DFT results

DFT (r2SCAN) gives N4OTi5 in Immm, no. 71 a CIELAB lightness L* of 89, a CIELAB red-green coordinate a* of -1, a CIELAB yellow-blue coordinate b* of 17 and a CIE 1976 a,b chroma of 17. DFT (r2SCAN) predicts that Ru2TaY in P4/mmm, no. 123 has a CIELAB lightness L* of 77, a CIELAB red-green coordinate a* of -2, a CIELAB yellow-blue coordinate b* of 0.00 and a CIE 1976 a,b chroma of 2. DFT (r2SCAN) gives AsHf3 in C2/c, no. 15 a CIELAB lightness L* of 76, a CIELAB red-green coordinate a* of 1, a CIELAB yellow-blue coordinate b* of 3 and a CIE 1976 a,b chroma of 3. DFT (r2SCAN) gives Ni3Te4 in C2/m, no. 12 a CIELAB lightness L* of 82, a CIELAB red-green coordinate a* of 1, a CIELAB yellow-blue coordinate b* of 14 and a CIE 1976 a,b chroma of 14. DFT (r2SCAN) gives Cu4Ge4Hf2Zr in Immm, no. 71 a CIELAB lightness L* of 76, a CIELAB red-green coordinate a* of -1, a CIELAB yellow-blue coordinate b* of -2 and a CIE 1976 a,b chroma of 2. DFT (r2SCAN) predicts that Ir2LaP2 in P4/nmm, no. 129 has a CIELAB lightness L* of 73, a CIELAB red-green coordinate a* of -2, a CIELAB yellow-blue coordinate b* of 7 and a CIE 1976 a,b chroma of 7. DFT (r2SCAN) predicts that Ba3Ga3Ge2 in Cmcm, no. 63 has a CIELAB lightness L* of 73, a CIELAB red-green coordinate a* of 0.00, a CIELAB yellow-blue coordinate b* of 0.00 and a CIE 1976 a,b chroma of 0.00. DFT (r2SCAN) gives La5Au3Al17 in I4mm a CIELAB lightness L* of 81, a CIELAB red-green coordinate a* of 2, a CIELAB yellow-blue coordinate b* of 0.00 and a CIE 1976 a,b chroma of 2. DFT (r2SCAN) predicts that SrIn3 in Pmmn has a CIELAB lightness L* of 84, a CIELAB red-green coordinate a* of -1, a CIELAB yellow-blue coordinate b* of -1 and a CIE 1976 a,b chroma of 1. DFT (r2SCAN) predicts that GeHoRh in Pnma, no. 62 has a CIELAB lightness L* of 73, a CIELAB red-green coordinate a* of -3, a CIELAB yellow-blue coordinate b* of 3 and a CIE 1976 a,b chroma of 4. DFT (r2SCAN) predicts that BiP2S3Sc6 in C2/m, no. 12 has a CIELAB lightness L* of 64, a CIELAB red-green coordinate a* of 0.00, a CIELAB yellow-blue coordinate b* of -2 and a CIE 1976 a,b chroma of 2. DFT (r2SCAN) predicts that Pd8Cu2S in Immm has a CIELAB lightness L* of 80, a CIELAB red-green coordinate a* of 0.00, a CIELAB yellow-blue coordinate b* of 2 and a CIE 1976 a,b chroma of 2. DFT (r2SCAN) gives Nb2Cr3Ga in R-3m a CIELAB lightness L* of 83, a CIELAB red-green coordinate a* of -3, a CIELAB yellow-blue coordinate b* of 4 and a CIE 1976 a,b chroma of 4. DFT (r2SCAN) gives Cu2InLa2 in Cmmm, no. 65 a CIELAB lightness L* of 79, a CIELAB red-green coordinate a* of -3, a CIELAB yellow-blue coordinate b* of 3 and a CIE 1976 a,b chroma of 5. r²SCAN+rVV10 gives IrS2 in P-1 a CIELAB lightness L* of 72, a CIELAB red-green coordinate a* of 0.00, a CIELAB yellow-blue coordinate b* of 0.00 and a CIE 1976 a,b chroma of 0.00. DFT (r2SCAN) gives SSi3Zr5 in P63/mcm, no. 193 a CIELAB lightness L* of 75, a CIELAB red-green coordinate a* of 1, a CIELAB yellow-blue coordinate b* of 3 and a CIE 1976 a,b chroma of 3. DFT (r2SCAN) gives AuGaPdZr in F-43m, no. 216 a CIELAB lightness L* of 75, a CIELAB red-green coordinate a* of 2, a CIELAB yellow-blue coordinate b* of 8 and a CIE 1976 a,b chroma of 8. DFT (r2SCAN) predicts that MgIn4Sn4 in I4/mmm has a CIELAB lightness L* of 94, a CIELAB red-green coordinate a* of 0.00, a CIELAB yellow-blue coordinate b* of -1 and a CIE 1976 a,b chroma of 1. DFT (r2SCAN) predicts that HoSn6V6 in P6/mmm, no. 191 has a CIELAB lightness L* of 73, a CIELAB red-green coordinate a* of 2, a CIELAB yellow-blue coordinate b* of 3 and a CIE 1976 a,b chroma of 3. DFT (r2SCAN) gives Al2B2Cr2Ir in Cmmm, no. 65 a CIELAB lightness L* of 74, a CIELAB red-green coordinate a* of 1, a CIELAB yellow-blue coordinate b* of -3 and a CIE 1976 a,b chroma of 3. DFT (r2SCAN) gives Mg5Zr in P-1, no. 2 a CIELAB lightness L* of 84, a CIELAB red-green coordinate a* of 0.00, a CIELAB yellow-blue coordinate b* of -3 and a CIE 1976 a,b chroma of 3. DFT (r2SCAN) predicts that In2Ir2RhSnY3 in Amm2, no. 38 has a CIELAB lightness L* of 74, a CIELAB red-green coordinate a* of -3, a CIELAB yellow-blue coordinate b* of -5 and a CIE 1976 a,b chroma of 6. DFT (r2SCAN) gives AsCu2SbSr in P4/nmm, no. 129 a CIELAB lightness L* of 62, a CIELAB red-green coordinate a* of 3, a CIELAB yellow-blue coordinate b* of -11 and a CIE 1976 a,b chroma of 12. DFT (r2SCAN) gives Al14Ta in P42/mnm, no. 136 a CIELAB lightness L* of 90, a CIELAB red-green coordinate a* of 1, a CIELAB yellow-blue coordinate b* of -1 and a CIE 1976 a,b chroma of 1. DFT (r2SCAN) gives Ba4Ag2Zn in I4/mmm a CIELAB lightness L* of 66, a CIELAB red-green coordinate a* of -2, a CIELAB yellow-blue coordinate b* of -5 and a CIE 1976 a,b chroma of 5. DFT (r2SCAN) gives YRh2GeSi in I4mm a CIELAB lightness L* of 77, a CIELAB red-green coordinate a* of -2, a CIELAB yellow-blue coordinate b* of 12 and a CIE 1976 a,b chroma of 12. DFT (r2SCAN) predicts that CdGePt5 in P4/mmm, no. 123 has a CIELAB lightness L* of 84, a CIELAB red-green coordinate a* of -3, a CIELAB yellow-blue coordinate b* of 2 and a CIE 1976 a,b chroma of 3. DFT (r2SCAN) gives C2Nb3Sn2Zr in P3m1, no. 156 a CIELAB lightness L* of 73, a CIELAB red-green coordinate a* of 3, a CIELAB yellow-blue coordinate b* of -1 and a CIE 1976 a,b chroma of 3. DFT (r2SCAN) gives Nb2MnRu in P4/mmm a CIELAB lightness L* of 82, a CIELAB red-green coordinate a* of -4, a CIELAB yellow-blue coordinate b* of 1 and a CIE 1976 a,b chroma of 4. DFT (r2SCAN) gives Ge2RhSr2 in C2/m, no. 12 a CIELAB lightness L* of 72, a CIELAB red-green coordinate a* of -1, a CIELAB yellow-blue coordinate b* of 5 and a CIE 1976 a,b chroma of 5. DFT (r2SCAN) gives AsCuEu in P63/mmc, no. 194 a CIELAB lightness L* of 72, a CIELAB red-green coordinate a* of -4, a CIELAB yellow-blue coordinate b* of -2 and a CIE 1976 a,b chroma of 4. DFT (r2SCAN) gives Ce3Al in P63/mmc a CIELAB lightness L* of 83, a CIELAB red-green coordinate a* of 0.00, a CIELAB yellow-blue coordinate b* of 2 and a CIE 1976 a,b chroma of 2.